Simulation summary

GeLa2PTe2Y2 (space group Cmmm, no. 65), 1/1 SL by r2SCAN -> formation energy -1.52 eV atom⁻¹
CoMoNi3 (space group Cm, no. 8) by r2SCAN -> N(E) within ~0.4 eV of EF 0.883 states/eV per atom, spin polarization near EF -45.30 %, maximum local spin moment 1.689 μB
As2GeHg2P2Sn (space group P-4, no. 81), 2/2 SL by MACE-MPA-0 (machine-learned potential) -> formation energy 0.04 eV atom⁻¹
Zn2HfSnO6 (space group R3), 2 + 2 superlattice by HSE06 -> electron band mass 0.32 m0
CdPb2S2Se2Sn (space group P2/m, no. 10), 2/2 SL by MACE-MPA-0 (machine-learned potential) -> V/N 26.3 Å3/atom
AsCuGeS (space group R3m, no. 160) by r2SCAN -> lattice constant a 3.843 angstrom, c-axis lattice parameter 18.81 angstrom, mass density 5.035 g/cm^3, mean nearest-neighbor separation 2.282 angstrom, average distance d_avg from Ge to the 4 nearest atoms 2.405 angstrom
MnAlB (space group C2/m) by HSE06 -> V/N 10.1 Å3/atom
K6OSe2 (space group P-3m1, no. 164) by AM05 -> electron band mass 0.30 m0
AlB2-type WB2 (space group P6/mmm) by r2SCAN -> N(E) within ~0.4 eV of EF 0.429 states/eV per atom
AlSe (space group Fm-3m, no. 225) by MS-B86bl -> formation energy -0.35 eV atom⁻¹
Hf2IrPdSi2 (space group Pmc2_1, no. 26), 1/1 SL by optB86b-vdW (remark: doubtful: it includes the strain energy of another functional's geometry) -> formation energy -1.00 eV atom⁻¹
Zr2Si (space group I4/mcm) by PBEsol -> formation energy -0.85 eV atom⁻¹ [observed: formation enthalpy -50 kcal/mol (CuAl2 type, 298 K)]
Ti2TaNb (space group Pmm2), 1 + 1 superlattice by r2SCAN -> average distance d_avg from Ta to the 8 nearest atoms 2.854 angstrom
Mg2RuCu (space group P4/mmm) by PBEsol -> N(E) within ~0.4 eV of EF 0.481 states/eV per atom
PbSi5 (space group P2_1/m, no. 11) by HSE06 -> calculated energy gap 0.32 eV
LiBaCaCuO4 (space group Pmmm), 1 + 1 superlattice by r2SCAN -> formation energy -2.12 eV atom⁻¹